Compound  Symmetry  Theory  Result
cubic cesium calcium indium chloride (Cs4Ca3InCl12)  Im-3m  r2SCAN+rVV10  electrons per atom (filled shells, Cs 5p) 6.0; band centre from the valence band top (filled shells, Cs 5p) -8.96 eV; electrons per atom (filled shells, In 5s) 1.3; band centre from the valence band top (filled shells, In 5s) -4.27 eV; electrons per atom (filled shells, In 5p) 1.2; electrons per atom (filled shells, Cl 3p) 5.7
LiVH4P4O14  P-1  r2SCAN+U+rVV10  electrons per atom (filled shells, O 2p) 4.9; band centre from the valence band top (filled shells, O 2p) -4.58 eV
rhombohedral intermetallic In6Ga7  R-3m  DFT-r2SCAN  electrons per atom (filled shells, Ga 4p) 1.8; band centre from the Fermi level (filled shells, Ga 4p) -4.19 eV
Eu3Ir2H12  P-3m1  DFT-r2SCAN  electrons per atom (filled shells, Eu 5d) 1.3; band centre from the valence band top (filled shells, Eu 5d) -5.16 eV; electrons per atom (filled shells, Eu 4f) 6.9; band centre from the valence band top (filled shells, Eu 4f) -0.22 eV; electrons per atom (filled shells, Ir 5d) 7.9; band centre from the valence band top (filled shells, Ir 5d) -4.54 eV